## CaMg2S3 (Immm), neutral Mg vacancy, 30-atom cell
DFT (PBEsol) results
remark: doubtful
net spin magnetic moment per cell: 0.442 μB
maximum spin magnetic moment on a single atom: 0.067 μB

## AuAg8In3 (P3m1), neutral In-on-Ag antisite (site 3 of 8), 48-atom cell
HSE12 results
remark: doubtful
electronic density of states near the Fermi level (within about 0.4 eV): 0.201 states/eV per atom

## tetragonal ordered Hg₀.₅Zn₀.₅Se (I4̄2d, #122), (110) face, 10.4-Å-thick slab
N12-SX results
ionization potential: 5.83 eV

## tetragonal ZrV₄Ru₅ (P4/mmm, #123)
MACE-MPA-0 (machine-learned potential) results
formation energy from the elements: -0.30 eV per atom

## rhombohedral Ti₂Mo₂C₃ (R3̄m, #166)
v2-sregTM results
electronic density of states near the Fermi level (within about 0.4 eV): 0.336 states/eV per atom

## Ti2Nb3CN4 (P-6m2), neutral C interstitial, 40-atom cell
DFT (PBEsol) results
electronic density of states near the Fermi level (within about 0.4 eV): 0.415 states/eV per atom

## monoclinic Hf₃Se₄Te₂ (C2/m, #12), nanosheet, 1L nanosheet
r2SCAN meta-GGA results
ionization potential: 5.16 eV

## Fr2NiH2F2 (Fmmm)
r2SCAN meta-GGA results
energy of mixing ΔE_mix (reference states: Fr₂NiH₄ and Fr₂NiF₄, both in space group I4/mmm): 23.97 meV atom⁻¹

## Rb4IrO4 (I4/m), neutral O vacancy, 36-atom cell
DFT (PBEsol) results
remark: not the ground state
net spin magnetic moment per cell: 8 μB
maximum spin magnetic moment on a single atom: 1.183 μB

## tetragonal SrAg₂GaGe (I4mm, #107), lead on the silver site (PbAg), 1 out of 10
r2SCAN meta-GGA results
ΔE_sub: 0.08 eV

## Li2BeSiTe4 (I-4), Mg substituting for Be, 1 in 4
r2SCAN meta-GGA results
cell parameter a: 6.345 Å
cell length c: 11.26 Å
average distance from the dopant site to its 4 nearest neighbors: 2.752 Å
lattice volume change on a per-atom basis: 2.799 %

## orthorhombic AlPd₁₁Sn₄ (Amm2, #38), pair in the close arrangement
r2SCAN meta-GGA results
minimum distance between the two aluminum atoms: 3.121 Å

## Pb6CdSnS8 (P2/m), neutral S vacancy (next to 1 Cd and 5 Pb), 32-atom cell
SCAN+rVV10 results
theoretical maximum gap around the Fermi energy: 0.281 eV
theoretical electronic gap between occupied and empty levels: 0.281 eV

## trigonal Ti₃TaSn₂ (P3̄m1, #164), neutral tin-on-tantalum antisite defect (SnTa), cell size N_atoms = 54
r2SCAN meta-GGA results
electronic density of states near the Fermi level (within about 0.4 eV): 0.777 states/eV per atom

## hexagonal HfTi₆SiC₄ (P6̄m2, #187)
r2SCAN meta-GGA results
cell parameter a: 3.071 Å
cell length c: 18.83 Å

## tetragonal ordered Cs₂Ba₀.₅Sr₀.₅CdAs₂ (I4̄2m, #121)
r2SCAN meta-GGA results
transverse elastic wave velocity in the polycrystal: 1.427 km/s
θD^el: 142.3 K

## orthorhombic MnV₅Co₈Ga₂ (Amm2, #38)
r2SCAN meta-GGA results
crystallographic density Dx: 8.067 g cm⁻³
average nearest-neighbor distance ⟨dNN⟩: 2.448 Å
cell parameter a: 5.754 Å
b: 5.740 Å
cell length c: 11.47 Å
average distance d_avg from Mn to the 8 nearest atoms: 2.489 Å

## monoclinic ordered W₀.₇₅Mo₀.₂₅S₀.₂₅Se₁.₇₅ (Pm, #6)
HSE06 hybrid DFT results
theoretical maximum gap around the Fermi energy: 1.428 eV
theoretical electronic gap between occupied and empty levels: 1.428 eV

## monoclinic Mg₃Au₂InGe₃ (Cm, #8)
DFT (PBEsol) results
remark: doubtful: the cell and its end members may not have kept one structure
energy of mixing ΔE_mix (reference states: Mg₃Au₂Ge₄ and Mg₃Au₂In₄, both in space group C2/m): 1.608 meV atom⁻¹

## Ca2LaAg2Ge2 (R-3m), (11-20) surface, 11.4 Å film
r2SCAN meta-GGA results
surface energy γ: 0.96 J m-2

## monoclinic Fe₆IrAl (C2/m, #12)
PBEsol+DMFT results
theoretical E_gap: 0.00 eV

## cubic ordered Ba₀.₂₅Ca₀.₇₅O (Pm3̄m, #221)
RPA@r2SCAN results
remark: doubtful: the cell and its end members may not have kept one structure
energy of mixing ΔE_mix (reference states: BaO and CaO, both in space group Fm3̄m): 178.2 meV atom⁻¹

## monoclinic Pd₃PtGe₂ (C2/c, #15)
DFT (PBEsol) results
cell parameter a: 7.598 Å
b: 12.76 Å
cell length c: 5.377 Å

## monoclinic FeRhS₄ (P2₁/c, #14), (010) face, 5.5-Å-thick slab
HSE06 hybrid DFT results
WF: 4.70 eV